Calculations on the (10-1) surface of HgZn2Be7Te10 [C2] with r2SCAN+rVV10 yield a surface energy per unit area of 0.5 J m⁻².
With PBEsol, we obtain for tetragonal MoZn₂Al [I4/mmm] an elastic shear modulus of 82 GPa and an E of 207 GPa.
With strained cells' stresses (r2SCAN), we obtain for cubic Lu₂Sc₂C₃ [I2₁3] (temperature: 600, bands: hse06, carriers: holes, doping: 19) a longitudinal modulus CL as entered in AMSET of 162 GPa.
Calculations on orthorhombic ZnBe₂S₃ [Fdd2] with r2SCAN yield a volumetric mass density of 3.10 g/cm³, an E_hull (compound itself excluded from the hull) of 18 meV atom⁻¹ and a cohesive energy (E_coh) of 4.10 eV/atom.
With r2SCAN, we obtain for monoclinic Cu₂₄MgAl₇S₃₂ [Cm] a magnetization M of 0.0 μ_B/atom.
Calculations on rhombohedral ScV(BO₃)₂ [R-3] with HSE06 yield a calculated E_gap of 3.4 eV.
Calculations on Sc8O5N [P4/mmm] (spin-orbit: if heavy) with anisotropic Eliashberg theory in r2SCAN yield a Tc (anisotropic Eliashberg, r2SCAN, any SOC correction included) of 9.4 K.
With HSE06, we obtain for rhombohedral MgSb₂S₄ [R-3m] a calculated direct band gap of 1.30 eV and a calculated band gap in the presence of spin-orbit coupling of 1.22 eV.